{"formula": "a-InGaZnO4:H_i", "case": "structure 2, 168 atoms per cell, E_F = E_C, μ = ½E(H2)", "xc": "DFT (r2SCAN)", "remark": "a learned potential made the glass; the activation energy is too high, to judge by measurements", "formation plus migration energy for long-range diffusion, from the lowest-energy site, charge state +1 [eV]": 0.01}